Crystal	Symmetry	Case	lab value	Method	Remark	Result
RuNiSi4(101) slab	P4/mmm, #123	9.6 Å film	-	SevenNet-l3i5 (machine-learned potential)	-	γ_surf 1.15 J m⁻²
manganese disulphide (MnS2)	P-1, #2	freestanding sheet, 1 layer	-	DFT-LDA	-	EA 5.18 eV
ordered AlP0.5As0.5	R3m, #160	-	-	DFT-LDA	-	directionally averaged hole effective mass (harmonic mean) 0.270 mₑ
Zr2CN	P4/mmm	(110) surface, 7.0 Å film	-	DFT (PBE)	-	electronic density of states near the Fermi level (within about 0.2 eV) 0.289 states/eV per atom
La2Sb(100) slab	I4/mmm, #139	7.0 Å film	-	DFT (PBE)	-	electronic density of states near the Fermi level (within about 0.2 eV) 1.598 states/eV per atom
Sn2SeO3	R-3m, #166	-	-	r2SCAN meta-GGA	-	directionally averaged hole effective mass (harmonic mean) 2.131 mₑ
B3AlP4	P-4m2, #115	substitutional Se impurity at the P site (next to 4 B), 25% Se	-	DFT (PBEsol)	-	unit cell dimension a 3.376 Å; cell parameter along the c axis 9.903 Å; doped-site bond distance d_avg, averaged over the 4 nearest neighbours 2.120 Å; volume change per atom 4.360 %
Cu2InAlO4	C2/m	(010) surface, 7.6 Å film	-	DFT (PBEsol)	-	γ_surf 0.96 J m⁻²
Cd3In2SnO8	P1, #1	substitutional Hg impurity at the In site (7-fold site), 1 in 4	-	DFT (PBEsol)	-	highest spin moment of any atom 0.172 Bohr magnetons
GaAlS3(010) slab	Cc, #9	6.4 Å film	-	PET-MAD-S 1.6 (machine-learned potential)	-	γ_surf 0.50 J m⁻²
ordered TaW0.5Mo0.5P2	Cm, #8	substitutional As impurity at the P site (next to 2 Mo and 4 Ta), 12.5% As	-	DFT (PBE)	-	electronic density of states near the Fermi level (within about 0.4 eV) 0.411 states/eV per atom
alpha-cristobalite silicon dioxide	-	substitutional Ge impurity at the Si site, 1 in 8	-	WC	doubtful: it includes the strain energy of another functional's geometry	substitutional energy 3.75 eV
TiNiSi4	R-3m, #166	neutral vacancy on the Ni sublattice, 24-atom cell	-	DFT-LDA	-	electronic density of states near the Fermi level (within about 0.4 eV) 0.397 states/eV per atom
MgCdSnGeO6	R3	-	-	GW (G0W0@PBE)	-	calculated band gap Eg 3.12 eV
VSb2	I4/mcm	(101) surface, 4.2 Å film	-	DFT (PBEsol)	-	mean nearest-neighbour distance 2.526 Å; film thickness t from the outermost nuclear positions 2.844 Å; separation of the closest pair of atoms 2.167 Å
ordered Cd0.4Hg0.2Zn0.4Te	Cm, #8	-	-	Stillinger-Weber (force field)	-	transverse elastic wave velocity in the polycrystal 1.758 km s⁻¹; Debye temperature (elastic) 185.4 K
PtCoOSe(11-20) slab	R3m, #160	4.6 Å film	-	DFT (PBEsol)	-	electronic density of states near the Fermi level (within about 0.2 eV) 0.999 states/eV per atom
titanium mononitride (TiN)	-	(001)-oriented surface, 4.2 Å film	-	PW91	-	electronic density of states near the Fermi level (within about 0.2 eV) 0.533 states/eV per atom
ordered Sn0.25Si0.75C(11-20) slab	P3m1, #156	6.4 Å film	-	DFT-LDA	-	EA 4.68 eV
α-aluminium hydride(11-20) slab	-	6.7 Å film	-	AM05	-	VBM depth below vacuum 6.25 eV
orthorhombic perovskite barium zirconium trisulfide(001) slab	-	10.5 Å film	-	AM05	doubtful: a label or description may not fit the structure that was computed	VBM depth below vacuum 5.58 eV
ordered PbZr0.5Ti0.5O3(010) slab	Amm2, #38	4.0 Å film	-	DFT (PBEsol)	-	EA 3.67 eV
ordered BiSbSe0.5Te2.5	C2/m, #12	-	-	r²SCAN+D3(BJ)	-	E_form -0.22 eV per atom
GeSi3C3Sn	Pm	-	-	DFT-LDA	-	calculated band gap Eg 0.00 eV
NaNO2	Imm2	-	optical gap = 3.14 eV (293 K)	HSE06@PBE	-	calculated largest gap near EF 4.342 eV; calculated HOMO-LUMO energy gap ΔEHL 4.342 eV
Ge3Sb2Se3Te3	Cm, #8	-	-	DFT (PBEsol)	-	mean atomic volume 27.0 Å³ per atom
Li4H4SeSO10	P1, #1	-	-	RPBE	doubtful: it includes the strain energy of another functional's geometry	mixing enthalpy with respect to P21 Li2H2SeO5 and P21 Li2H2SO5 1.342 meV atom⁻¹
PtPdCu2	C2/m, #12	-	-	SevenNet-l3i5 (machine-learned potential)	-	incompressibility 178 GPa
ordered Sr0.5Ca0.5Cl2	R-3m, #166	-	-	MACE-MPA-0 (machine-learned potential)	-	elastic constant C44 21.14 GPa
Ga2InPAs2	I-4m2	(100) surface, 4.0 Å film	-	PBE+D3(BJ)	-	VBM depth below vacuum 4.87 eV
MnIrB4	Pmm2	(110) surface, 7.3 Å film	-	DFT (PBE)	doubtful	γ_surf 1.99 J m⁻²
ordered Hf0.75Zr0.25O2	Pmm2, #25	substitutional vanadium impurity at the Hf site (site 1 of 2), 1 in 6	-	DFT-LDA	-	highest spin moment of any atom 0.722 Bohr magnetons